DFT results

* gas-phase dissociative ionization e⁻ + SiMe2Br2 → SiMeBr2⁺ + CH3 + 2 e⁻: PBE0-D3(BJ)//ωB97X-D3(BJ) (remark: not checked against measurements) 0 K thermochemical limit for the reaction 10.95 eV
* reaction WSCl(g) + e⁻ → WCl(g) + S⁻(g): ωB97M-V//ωB97X-D3(BJ) (remark: not checked against measurements) 0 K thermochemical limit for the reaction 3.33 eV
* gas-phase ion-pair formation e⁻ + MoO2Cl(NMe2) → MoO2Cl⁻ + NMe2⁺ + e⁻: ωB97M-V//ωB97X-D3(BJ) (remark: not checked against measurements; a ground state's spin is unsure; the ion is taken intact, though it has a lower isomer) 0 K thermochemical limit for the reaction 9.79 eV
* gas-phase electron-impact dissociative ionization VOBr$_{3}$ + e⁻ → O⁺ + VBr$_{3}$ + 2e⁻: PBE0-D3(BJ)//ωB97X-D3(BJ) (remark: not checked against measurements; the double hybrid and the other functionals disagree) 0 K thermochemical limit for the reaction 19.09 eV
* gas-phase electron–GeHFCl$_{2}$ collision process yielding the GeHCl$_{2}$⁺ fragment ion, a neutral F atom and 2 free electrons: r2SCAN-D4//ωB97X-D3(BJ) (remark: not checked against measurements) 0 K thermochemical limit for the reaction 13.47 eV
* gas-phase dissociative electron attachment e⁻ + GaH2(OEt) → GaH(OEt) + H⁻: ωB97M-V//ωB97X-D3(BJ) (remark: not checked against measurements) 0 K thermochemical limit for the reaction 2.60 eV
* gas-phase dissociative electron attachment e⁻ + PGMEA → CH3OCH2CH(O)CH3 + CH3CO⁻, parent molecule: 1-methoxy-2-propyl acetate: r2SCAN-D4//ωB97X-D3(BJ) (remark: not checked against measurements) 0 K thermochemical limit for the reaction 3.77 eV
* reaction PH$_{2}$(SiH$_{3}$)(g) + e⁻ → PH(SiH$_{3}$)(g) + H⁻(g): ωB97M-V//ωB97X-D3(BJ) (remark: not checked against measurements) 0 K thermochemical limit for the reaction 2.71 eV
* gas-phase electron–IrH(CO) collision process yielding the Ir(CO)⁺ fragment ion, a neutral H atom and 2 free electrons: B2GP-PLYP-D3(BJ)//ωB97X-D3(BJ) (remark: not checked against measurements; includes a large, rough spin-orbit shift) 0 K thermochemical limit for the reaction 11.46 eV
* gas-phase electron-impact dissociative ionization SiHCl$_{2}$ + e⁻ → H⁺ + SiCl$_{2}$ + 2e⁻: ωB97M-V//ωB97X-D3(BJ) (remark: not checked against measurements) 0 K thermochemical limit for the reaction 15.30 eV
* the gas-phase ion-pair formation e⁻ + Co(SiCl3)(CO) → Co(CO)⁺ + SiCl3⁻ + e⁻: B2GP-PLYP-D3(BJ)//ωB97X-D3(BJ) (remark: not checked against measurements) 0 K thermochemical limit for the reaction 7.03 eV
* gas-phase dissociative electron attachment e⁻ + GaMe3(CO) → GaMe3⁻ + CO: r2SCAN-D4//ωB97X-D3(BJ) (remark: not checked against measurements) 0 K thermochemical limit for the reaction 0.24 eV
* NH$_{2}$⁻ formation from Si(NH$_{2}$)$_{4}$ by gas-phase DEA with loss of neutral Si(NH$_{2}$)$_{3}$: PBE0-D3(BJ)//ωB97X-D3(BJ) (remark: not checked against measurements) 0 K thermochemical limit for the reaction 4.10 eV
* electron-induced heterolytic cleavage Si(GeH$_{3}$)Cl$_{3}$ → Si(GeH$_{3}$)Cl$_{2}$⁺ + Cl⁻ in the gas phase: B2GP-PLYP-D3(BJ)//ωB97X-D3(BJ) (remark: not checked against measurements) 0 K thermochemical limit for the reaction 8.22 eV
* electron-induced heterolytic cleavage SOBr$_{2}$ → SBr$_{2}$⁺ + O⁻ in the gas phase: r2SCAN-D4//ωB97X-D3(BJ) (remark: not checked against measurements) 0 K thermochemical limit for the reaction 11.95 eV
* gas-phase dissociative ionization e⁻ + Si(OH)(OEt)2 → Si(OH)(OEt)⁺ + OEt + 2 e⁻: ωB97M-V//ωB97X-D3(BJ) (remark: not checked against measurements; a structure keeps a stray imaginary mode) 0 K thermochemical limit for the reaction 11.28 eV
* gas-phase electron–CBr$_{3}$I collision process yielding the CBr$_{3}$⁺ fragment ion, a neutral I atom and 2 free electrons: ωB97M-V//ωB97X-D3(BJ) 0 K thermochemical limit for the reaction 9.39 eV
* gas-phase dissociative ionization e⁻ + c-C5F8 → C5F7 (SMILES F[C]1C(F)=C(F)C(F)(F)C1(F)F) + F⁺ + 2 e⁻, parent molecule: octafluorocyclopentene: PBE0-D3(BJ)//ωB97X-D3(BJ) 0 K thermochemical limit for the reaction 21.75 eV
* electron-induced heterolytic cleavage FeO(OH)$_{2}$ → Fe(OH)$_{2}$⁺ + O⁻ in the gas phase: r2SCAN-D4//ωB97X-D3(BJ) (remark: not checked against measurements; the double hybrid and the other functionals disagree) 0 K thermochemical limit for the reaction 11.02 eV
* gas-phase dissociative ionization e⁻ + CF3CH=CHF → CF3⁺ + CHF=CH + 2 e⁻, parent molecule: (E)-1,3,3,3-tetrafluoropropene: ωB97M-V//ωB97X-D3(BJ) 0 K thermochemical limit for the reaction 13.75 eV
* the gas-phase ion-pair formation e⁻ + Cu(O2CH)2 → Cu(O2CH)⁺ + O2CH⁻ + e⁻: B2GP-PLYP-D3(BJ)//ωB97X-D3(BJ) (remark: not checked against measurements) 0 K thermochemical limit for the reaction 9.22 eV
* gas-phase dissociative electron attachment e⁻ + GeCl(NMe2) → GeCl⁻ + NMe2: B2GP-PLYP-D3(BJ)//ωB97X-D3(BJ) (remark: not checked against measurements) 0 K thermochemical limit for the reaction 2.17 eV
* gas-phase electron-impact dissociative ionization ZrHF + e⁻ → F⁺ + ZrH + 2e⁻: ωB97M-V//ωB97X-D3(BJ) (remark: not checked against measurements; a ground state's spin is unsure) 0 K thermochemical limit for the reaction 24.23 eV
* electron-induced heterolytic cleavage RuCl(OH) → Ru(OH)⁺ + Cl⁻ in the gas phase: r2SCAN-D4//ωB97X-D3(BJ) (remark: not checked against measurements) 0 K thermochemical limit for the reaction 8.43 eV
* gas-phase dissociative ionization e⁻ + CF2=CFCH=CH2 → CF2CFCHCH + H⁺ + 2 e⁻, parent molecule: 1,1,2-trifluoro-1,3-butadiene: PBE0-D3(BJ)//ωB97X-D3(BJ) 0 K thermochemical limit for the reaction 18.32 eV
* gas-phase dissociative ionization e⁻ + CoEt(CO)3 → Co(CO)3⁺ + C2H5 + 2 e⁻: r2SCAN-D4//ωB97X-D3(BJ) (remark: not checked against measurements; the double hybrid and the other functionals disagree) 0 K thermochemical limit for the reaction 9.76 eV
* gas-phase dissociative electron attachment e⁻ + C7F8 → C7F7⁻ (SMILES F[C](F)c1c(F)c(F)c(F)c(F)c1F) + F, parent molecule: octafluorotoluene: PBE0-D3(BJ)//ωB97X-D3(BJ) (remark: not checked against measurements) 0 K thermochemical limit for the reaction 3.29 eV
* gas-phase EI fragmentation AlOCl2 + e⁻ → [AlCl2]⁺ + O + 2e⁻: CCSD(T)//ωB97X-D3(BJ) (remark: not checked against measurements) 0 K thermochemical limit for the reaction 12.38 eV
* gas-phase electron–HfCl$_{2}$Br collision process yielding the HfCl$_{2}$⁺ fragment ion, a neutral Br atom and 2 free electrons: CCSD(T)//ωB97X-D3(BJ) (remark: not checked against measurements) 0 K thermochemical limit for the reaction 12.02 eV
* the gas-phase dissociative ionization e⁻ + tBuNH2 → CH3C(CH2)(CH3)NH2⁺ (rearranged) + H + 2 e⁻, parent molecule: tert-butylamine: B2GP-PLYP-D3(BJ)//ωB97X-D3(BJ) (remark: this method's mean absolute error is over its lab check's limit) 0 K thermochemical limit for the reaction 9.07 eV
* gas-phase dissociative ionization e⁻ + Al(OiPr)2 → Al(OiPr) + OiPr⁺ (rearranged) + 2 e⁻: PBE0-D3(BJ)//ωB97X-D3(BJ) (remark: not checked against measurements) 0 K thermochemical limit for the reaction 8.38 eV
* reaction AlF$_{2}$Br(g) + e⁻ → AlF$_{2}$(g) + Br⁻(g): B2GP-PLYP-D3(BJ)//ωB97X-D3(BJ) (remark: not checked against measurements) 0 K thermochemical limit for the reaction 0.99 eV